Calculated properties

| Formula | Space group | Method | Result | lab value |
|---|---|---|---|---|
| O6P2Pb | P21/c | r2SCAN shifted to the HSE06 gap | static refractive index n(0) 1.73; ε∞ 3.01; n at 589 nm 1.76; zero-frequency electronic birefringence Δn(0) 0.006; double refraction for 589 nm light 0.006; νd 47 | O6P2Pb (amorphous): refractive index 1.772 (at 546.1 nm) |
| BaGa3Pt2 | Cmcm | DFT (r2SCAN) | ratio of absorption cross-section to particle volume for a small sphere suspended in water at wavelengths of 400 to 700 nm 19 μm²/μm³; ratio of absorption cross-section to particle volume for a small sphere suspended in water at wavelengths of 700 to 1350 nm 5.7 μm²/μm³ | - |
| NbWB3 | Cmcm | DFT (r2SCAN) | plasma energy ħω_p 5.74 eV; Fermi velocity vF (rms) 6.26 ×10⁵ m/s; interconnect figure of merit ρλ 9.97 ×10⁻¹⁶ Ω m²; min. plasma freq. 3.95 eV; maximum plasma energy ħω_p 6.76 eV; best-axis ρλ 7.41 ×10⁻¹⁶ Ω m² | - |
| AsF5K2O | I4mm | DFT (r2SCAN) | mean atoms-in-molecules (AIM) basin volume for K 19.1 Å^3; mean atoms-in-molecules (AIM) basin volume for As 5.5 Å^3; mean atoms-in-molecules (AIM) basin volume for O 17.2 Å^3; mean atoms-in-molecules (AIM) basin volume for F 15.0 Å^3 | - |
| C5H4ClNO | Fdd2 | r2SCAN+rVV10 | minimum hydrogen–oxygen bond distance d_min 1.01 Å; minimum carbon–hydrogen bond distance d_min 1.08 Å; minimum carbon–nitrogen bond distance d_min 1.32 Å; minimum carbon–oxygen bond distance d_min 1.33 Å; minimum carbon–chlorine bond distance d_min 1.73 Å | - |
| AgO4SeTl | I-4 | DFT (r2SCAN) | m*_DOS (electrons) 9.6 mₑ; effective density of states at the conduction band edge at 300 K 7.4e+20 cm^-3; energy separation to the next conduction band 1.44 eV; valence-band hole effective mass 1.8 mₑ; mdh* 6.1 mₑ; effective valence band density of states (300 K) 3.8e+20 cm^-3 | - |
| La2Rh3PdSn2 | P3m1 | DFT (r2SCAN) | ratio of absorption cross-section to particle volume for a small sphere suspended in water at wavelengths of 400 to 700 nm 20 μm²/μm³; ratio of absorption cross-section to particle volume for a small sphere suspended in water at wavelengths of 700 to 1350 nm 7.0 μm²/μm³ | - |
| Fe2MnNSn | P4/mmm | DFT (r2SCAN) | mean atoms-in-molecules (AIM) basin volume for Mn 10.8 Å^3; mean atoms-in-molecules (AIM) basin volume for Fe 11.3 Å^3; mean atoms-in-molecules (AIM) basin volume for Sn 20.5 Å^3; mean atoms-in-molecules (AIM) basin volume for N 9.5 Å^3 | - |
| HfNbP2Si2 | P4mm | DFT (r2SCAN) | unscreened Drude plasma energy 3.92 eV; minimum unscreened ħω_p over polarizations 2.11 eV; lowest plasmon energy ħω_pl 19.90 eV; αs (opaque sample) 51 %; fraction of daylight transmitted by a 10-nm-thick film 25 %; width of the hyperbolic region 0.00 eV | - |
| CuPtZn2 | Pmmn | DFT (r2SCAN) | ratio of absorption cross-section to particle volume for a small sphere suspended in water at wavelengths of 400 to 700 nm 26 μm²/μm³; ratio of absorption cross-section to particle volume for a small sphere suspended in water at wavelengths of 700 to 1350 nm 2.3 μm²/μm³ | - |
| Na2CdTiO4 | I-4 | DFT (r2SCAN) | E_form -2.26 eV/atom | - |
| rubidium lead bromide (RbPbBr3) | Cmcm | r2SCAN+rVV10 | m*_DOS (electrons) 1.0 mₑ; effective density of states at the conduction band edge at 300 K 2.5e+19 cm^-3; energy separation to the next conduction band 0.00 eV; valence-band hole effective mass 0.73 mₑ; mdh* 1.2 mₑ; effective valence band density of states (300 K) 3.3e+19 cm^-3 | - |
| LiTiTe2 | P-3m1 | DFT (r2SCAN) | shear modulus 26.4 GPa; elastic modulus 64.8 GPa; negative ratio of transverse to axial strain 0.23; mass per unit volume 5.38 g/cm3; bulk modulus of elasticity 39.5 GPa; universal anisotropy index A^U 0.07 | - |
| CaIrLaSr2 | P4/mmm | DFT (r2SCAN) | ε2 at 3 eV excluding the intraband (Drude) term 7.9; ε2 at 5 eV excluding the intraband (Drude) term 3.0 | - |
| O6PbPdU | P-31c | DFT (r2SCAN) | EFG tensor eigenvalue Vzz for Pb -8.42 ×10²¹ V/m²; Pb quadrupolar asymmetry parameter ηQ 0.00; EFG tensor eigenvalue Vzz for U 37.0 ×10²¹ V/m²; U quadrupolar asymmetry parameter ηQ 0.00; EFG tensor eigenvalue Vzz for O 11.1 ×10²¹ V/m²; O quadrupolar asymmetry parameter ηQ 0.37 | - |
| CuGe2Ni5 | Pbam | DFT (r2SCAN) | ε2 at 3 eV excluding the intraband (Drude) term 9.9; ε2 at 5 eV excluding the intraband (Drude) term 10 | - |
| MgCd2UO6 | P21/c | r2SCAN shifted to the HSE06 gap | direct optical absorption onset E_onset at 1 μm⁻¹ 3.89 eV; theoretical offset of the absorption onset above the band gap 0.37 eV; direct optical absorption onset E_onset at 10 μm⁻¹ 4.67 eV; direct optical absorption coefficient α at λ = 589 nm 0.00 per μm; theoretical maximum power conversion efficiency of a 0.5 μm thick solar cell from direct absorption 0.2 % | - |
| Al2Ba5Si7 | C2/m | DFT (r2SCAN) | atomic volume 28.1 Å3/atom | - |
| MgNb2O9Ra3 | P-3m1 | DFT (r2SCAN) | magnitude of the Nb quadrupole coupling constant 6.78 MHz; position of the highest-frequency peak in the niobium NQR spectrum 1.13 MHz | - |
| Li2BeGeO4 | I-4 | DFT (r2SCAN) | m*_DOS (electrons) 0.53 mₑ; effective density of states at the conduction band edge at 300 K 9.7e+18 cm^-3; energy separation to the next conduction band 1.96 eV; valence-band hole effective mass 2.5 mₑ; mdh* 3.0 mₑ; effective valence band density of states (300 K) 1.3e+20 cm^-3 | - |
| Fe4NbTi3 | P4/mmm | DFT (r2SCAN) | stiffness matrix element C11 209 GPa; stiffness matrix element C12 63.3 GPa; stiffness matrix element C13 57.4 GPa; stiffness matrix element C33 222 GPa; stiffness matrix element C44 55.2 GPa; stiffness matrix element C66 56.5 GPa | - |
| Ga2Hg3I2 | P2/m | r2SCAN+rVV10 | magnitude of the I quadrupole coupling constant 462 MHz; position of the highest-frequency peak in the iodine NQR spectrum 138 MHz | - |
| Al2Ti5 | C2/m | DFT (r2SCAN) | stiffness matrix element C11 179 GPa; stiffness matrix element C12 92.6 GPa; stiffness matrix element C13 55.9 GPa; stiffness matrix element C22 155 GPa; stiffness matrix element C23 95.0 GPa; stiffness matrix element C33 183 GPa | - |
| In3LaRhZn | Pmma | DFT (r2SCAN) | E_form -0.61 eV/atom | - |